Computed values

DFT-LDA run on Pt2Sn [I4/mmm] finished: electronic density of states near the Fermi level (within about 0.2 eV) = 0.353 states/eV per atom, average Fermi velocity = 10.27 10⁵ m/s
SevenNet-l3i5 (machine-learned potential) run on Bi2Au3Rb2Cs [#166] finished: formation energy = -0.39 eV per atom
GGA-PBEsol run on PbSn2Ta3Se6 [#189] finished: formation energy = -0.67 eV per atom
GGA-PBEsol run on ZrTi2Al2 [P4/mbm] finished: volume per atom = 17.4 A^3/atom